DFT results

Within r²SCAN+rVV10, Rb₂PaAt₆ (space group #225) is found to have a number of 4p electrons per rubidium atom in filled states of 6.0, an occupied Rb 4p band center relative to the valence band maximum of -11.99 eV, a number of 6d electrons per protactinium atom in filled states of 2.5, an occupied Pa 6d band center relative to the valence band maximum of -3.77 eV, a number of 5f electrons per protactinium atom in filled states of 1.9 and an occupied Pa 5f band center relative to the valence band maximum of -0.78 eV. Within HSE06, AgMgCl₄ (space group #14) is found to have a theoretical minimum vertical gap between the valence and conduction bands of 1.53 eV.